Calculated properties

- InMo on amorphous HfO2: r2SCAN meta-GGA (remark: a learned potential made the glass) work function Φ of the detached electrode 4.179 eV, unrelaxed work of separation 0.559 J/m^2
- GaN with a La0.9B0.1O1.5 overlayer: r2SCAN meta-GGA (remark: a learned potential made the glass) mass density of the insulator 5.810 g/cc, ion-clamped dielectric constant of the insulator 3.988
- AlAs(110) (F-43m)/AgInS2(110) (I-42d) stack: r2SCAN+rVV10 with dielectric-dependent hybrid r2SCAN band edges (remark: not checked against measurements) hole barrier from the film into the substrate 0.54 eV, electron barrier from the substrate into the film 1.02 eV
- TiC deposited on GaP(001): r2SCAN with HSE06 band edges (remark: this method failed a lab check: a barrier's change between two contacts on one III–V crystal; this method failed a lab check: a barrier's change between two nitrides or other such compounds on Si or Ge) electron barrier height 0.96 eV, hole barrier height 1.27 eV
- interface of In0.5625Al0.125Ga0.3125P with AlGaAs (Al fraction 0.3125) on a (001) GaAs0.8125Sb0.1875 substrate: HSE06 + SOC electron barrier from the first layer into the second layer 0.012 eV, hole barrier from the first layer into the second layer -0.386 eV, theoretical Eg(first layer) 1.886 eV, theoretical Eg(second layer) 1.512 eV
- Bi3Se4(0001) (R-3m)/Bi(0001) (R-3m) junction: r2SCAN+rVV10 work of separation W_sep 0.54 J/m^2, minimum interfacial distance 3.46 Å, contact potential difference Φ(film) − Φ(substrate) 0.99 eV
- GaN with a Zn0.6Hf0.4O1.4 overlayer: r2SCAN meta-GGA (remark: a learned potential made the glass) mass density of the insulator 7.384 g/cc, ion-clamped dielectric constant of the insulator 4.039
- Sc5Sn3 deposited on AlAs(110): r2SCAN meta-GGA interface energy per unit area -0.28 J/m^2
- TlI(001) (Cmcm)/P(010) (Cmce) junction: r2SCAN+rVV10 work of separation W_sep 0.31 J/m^2, minimum interfacial distance 3.52 Å, interfacial dipole 0.03 eV
- Cr(110) (Im-3m)/Sc2Si2O7(010) (C2/m) junction: r2SCAN+rVV10 minimum interfacial distance 2.04 Å, interfacial dipole 1.84 eV
- IrO2(100) (P42/mnm)/RbDyO2(0001) (R-3m) junction: r2SCAN+rVV10 (remark: this method failed a lab check: work of separation) work of separation W_sep 0.72 J/m^2
- InSb(100) (F-43m)/MgSe2(100) (Pa-3) stack: r2SCAN+rVV10 with HSE06 band edges hole barrier from the film into the substrate 1.28 eV, electron barrier from the substrate into the film -1.29 eV